Simulation summary

compound & system & functional & remark & log10 of the probability of reaction per impinging gas molecule at 300 °C, provided the layer does not block it \\
\hline
formation of CH$_2$CH$_2$OH* and H* from CH$_3$CH$_2$OH* on the Ru(0001) slab with EtCp preadsorbed at a surface density of 1.9 nm⁻² & lateral cell area: 1.59 nm² & harmonic transition-state theory on r²SCAN+rVV10//rev-vdW-DF2 & the same calculation in rev-vdW-DF2 missed its lab check on clean surfaces' barriers; any barrier to entering the layer is left out & -3.9 \\